Calculated properties

When monoclinic P21/c ZrO2 co-doped with Sr (6.25%) and Nb (12.5%) on the cation sublattice (relaxed lattice parameters and positions (zero stress), one Zr26Nb4Sr2O64 SQS, no configurational averaging) is calculated with LDA (remark: not checked against measurements), the average high-frequency dielectric constant ε∞ is 5.44.
We ran LDA on Sr/W co-substituted Pca2₁ Hf0.5Zr0.5O2 (Sr on 3.12% of cation sites, W on 3.12% of cation sites) (relaxed lattice parameters and positions (zero stress), one Hf15Zr15SrWO64 SQS, no configurational averaging) (remark: not checked against measurements) and found that its average high-frequency dielectric constant ε∞ is 5.38.